We ran rev-vdW-DF2//PBE0-D3(BJ) on the gas-phase reaction AlH2(CH3CH(CH3)O) → AlH2(CH3) + CH3CHO (remark: not checked against measurements) and found that its reaction enthalpy Δ<sub>r</sub>H at T = 298 K is 169.3 kJ/mol.

When the gas-phase reaction ZrCp2Cl2 + NH3 → ZrCp2Cl(NH2) + HCl is calculated with r²SCAN-D4//PBE0-D3(BJ) (remark: not checked against measurements), the reaction enthalpy ΔH<sub>r</sub> at T = 298 K is 97.3 kJ/mol.

We ran CCSD(T)//ωB97X-D3(BJ) on the gas-phase silylation CoCp(CO)2 + SiH4 → Co(SiH3)(CO)2 + CpH (remark: not checked against measurements; a ground state's spin is unsure) and found that its enthalpy change of the reaction at 298 K is 265.1 kJ/mol.

When the gas-phase reaction Al(hfac)Cl2 → Al(CF3C(O)CHCO)Cl2 + CF3 (hfac: hexafluoroacetylacetonate) is calculated with r²SCAN+rVV10//PBE0-D3(BJ) (remark: not checked against measurements), the reaction enthalpy Δ<sub>r</sub>H at T = 298 K is 366.9 kJ/mol.

When the gas-phase reaction Mg(OEt)2 → MgH(OEt) + MeCHO is calculated with ωB97M-V//PBE0-D3(BJ) (remark: not checked against measurements), the reaction enthalpy ΔH<sub>r</sub> at T = 298 K is 162.5 kJ/mol, the Gibbs energy change on reaction at 298 K and 1 bar is 116 kJ/mol, the Gibbs energy change on reaction at 500 K and 1 bar is 81 kJ/mol and the Gibbs energy change on reaction at 700 K and 1 bar is 45 kJ/mol.

We ran PBE0-D3(BJ)//ωB97X-D3(BJ) on the gas-phase proton-transfer reaction SiCl(CH<sub>3</sub>)<sub>3</sub> + HCl → SiCl<sub>2</sub>(CH<sub>3</sub>)<sub>2</sub> + CH<sub>4</sub> and found that its enthalpy change of the reaction at 298 K is -99.1 kJ/mol.

When the gas-phase reaction Al(acac)I2 → AlI2 + acac (acac: acetylacetonate) is calculated with ωB97M(2)//PBE0-D3(BJ) (remark: not checked against measurements), the reaction enthalpy Δ<sub>r</sub>H at T = 298 K is 565.6 kJ/mol.

We ran CCSD(T)//PBE0-D3(BJ) on the gas-phase reaction Mg(EtCp)2 + NH3 → Mg(EtCp)(NH2) + EtCpH (remark: not checked against measurements) and found that its reaction enthalpy ΔH<sub>r</sub> at T = 298 K is 93.0 kJ/mol.

We ran PBE0-D3(BJ)//ωB97X-D3(BJ) on the gas-phase reaction WCl5 + C6H5OH → W(OC6H5)Cl4 + HCl (second reactant: a molecular model of a phenolic hydroxyl; surface modeled: an oxidised carbon mask, or a resist) (remark: not checked against measurements; strong spin-orbit coupling is left out) and found that its enthalpy change of the reaction at 298 K is -23.5 kJ/mol.

When the gas-phase reaction Al(CH3CH(CH2)CH3)2Cl → Al(CH3CH(CH2)CH3)(CH3)Cl + CH3CHCH2 is calculated with RPBE//PBE0-D3(BJ) (remark: not checked against measurements), the reaction enthalpy Δ<sub>r</sub>H at T = 298 K is 38.2 kJ/mol.

We ran ωB97M-V//ωB97X-D3(BJ) on the protonolysis channel of the gas-phase WF<sub>6</sub> + HN(CH<sub>3</sub>)<sub>2</sub> reaction leading to W(N(CH<sub>3</sub>)<sub>2</sub>)F<sub>5</sub> + HF (remark: this method missed its lab check on transition metals' reaction enthalpies) and found that its enthalpy change of the reaction at 298 K is 19.6 kJ/mol, its Gibbs free energy change for the reaction at 100 °C and 1 bar is 21.1 kJ/mol, its Gibbs free energy change for the reaction at 200 °C and 1 bar is 22.0 kJ/mol, its Gibbs free energy change for the reaction at 300 °C and 1 bar is 22.8 kJ/mol and its Gibbs free energy change for the reaction at 400 °C and 1 bar is 23.6 kJ/mol.

We ran PW6B95-D3(BJ)//ωB97X-D3(BJ) on the gas-phase oxidative addition Ru(C2H5)Cp(CO) + Si2H6 → Ru(C2H5)(SiH3)2Cp(CO) (remark: the same calculation in ωB97M-V missed its lab check on transition metals' reaction enthalpies; the bond is only partly broken in the product) and found that its enthalpy change of the reaction at 298 K is -113.3 kJ/mol.

We ran ωB97M(2)//PBE0-D3(BJ) on the gas-phase reaction Al(CH3)BrCl → AlCl + CH3Br (remark: not checked against measurements) and found that its reaction enthalpy Δ<sub>r</sub>H at T = 298 K is 276.6 kJ/mol.

When the gas-phase reaction B(OMe)3 + NH3 → B(NH2)(OMe)2 + MeOH is calculated with ωB97M-V//PBE0-D3(BJ) (remark: not checked against measurements), the reaction enthalpy ΔH<sub>r</sub> at T = 298 K is 35.9 kJ/mol, the Gibbs energy change on reaction at 298 K and 1 bar is 29 kJ/mol, the Gibbs energy change on reaction at 500 K and 1 bar is 23 kJ/mol and the Gibbs energy change on reaction at 700 K and 1 bar is 16 kJ/mol.

When the gas-phase reaction Si(OCH3)3(CH2CH2CH3) + C6H5OH → Si(OCH3)2(OC6H5)(CH2CH2CH3) + CH3OH (second reactant: a molecular model of a phenolic hydroxyl; surface modeled: an oxidised carbon mask, or a resist) is calculated with PW6B95-D3(BJ)//ωB97X-D3(BJ) (remark: not checked against measurements), the enthalpy change of the reaction at 298 K is -3.2 kJ/mol.

When the gas-phase reaction CH3C(O)OH + SiH(OSiH3)3 → H2 + Si(OSiH3)3(OC(O)(CH3)) (second reactant: a molecular model of a hydride; surface modeled: silica) is calculated with r²SCAN-D4//ωB97X-D3(BJ) (remark: not checked against measurements), the enthalpy change of the reaction at 298 K is -113.9 kJ/mol.

We ran PBE0-D3(BJ) on the gas-phase reaction CuCp + H2O → Cu(OH) + CpH (remark: not checked against measurements) and found that its reaction enthalpy ΔH<sub>r</sub> at T = 298 K is 69.4 kJ/mol and its ΔS<sub>rxn</sub> at 298 K and 1 bar is 26 J/(mol K).

When the gas-phase reaction Sn(acac)2 + H2O → Sn(OH)(acac) + Hacac (acac: acetylacetonato) is calculated with r²SCAN-D4//PBE0-D3(BJ) (remark: not checked against measurements), the reaction enthalpy ΔH<sub>r</sub> at T = 298 K is 37.0 kJ/mol.

When the gas-phase reaction Si2Cl6 + H2O → Si(SiCl3)Cl2(OH) + HCl is calculated with CCSD(T)//PBE0-D3(BJ), the reaction enthalpy ΔH<sub>r</sub> at T = 298 K is -15.7 kJ/mol.

When the gas-phase reaction Al(acac)Cl2 → Al(CH3C(O)CHC(CH2)O)Cl + HCl (acac: acetylacetonate) is calculated with optB88-vdW//PBE0-D3(BJ) (remark: not checked against measurements), the reaction enthalpy Δ<sub>r</sub>H at T = 298 K is 288.0 kJ/mol.

We ran CCSD(T)//ωB97X-D3(BJ) on the gas-phase ligand-exchange reaction HfI<sub>4</sub> + BH<sub>3</sub> → HfHI<sub>3</sub> + BH<sub>2</sub>I (remark: not checked against measurements) and found that its enthalpy change of the reaction at 298 K is 120.1 kJ/mol.

When the gas-phase reaction Mg(NiPr2)2 → Mg(NHiPr)(NiPr2) + propene is calculated with ωB97M-V//PBE0-D3(BJ) (remark: not checked against measurements), the reaction enthalpy ΔH<sub>r</sub> at T = 298 K is 78.0 kJ/mol, the Gibbs energy change on reaction at 298 K and 1 bar is 18 kJ/mol, the Gibbs energy change on reaction at 500 K and 1 bar is -24 kJ/mol and the Gibbs energy change on reaction at 700 K and 1 bar is -66 kJ/mol.

We ran r²SCAN+rVV10//PBE0-D3(BJ) on the gas-phase reaction CH3C(CH3)C(CH3)CH3 → CH3C(CH3)CCH3 + CH3 (remark: not checked against measurements) and found that its reaction enthalpy Δ<sub>r</sub>H at T = 298 K is 367.3 kJ/mol.

When the gas-phase reaction Al(CH3)ClI → AlCl + CH3I is calculated with ωB97M-V//PBE0-D3(BJ) (remark: not checked against measurements), the reaction enthalpy Δ<sub>r</sub>H at T = 298 K is 250.6 kJ/mol.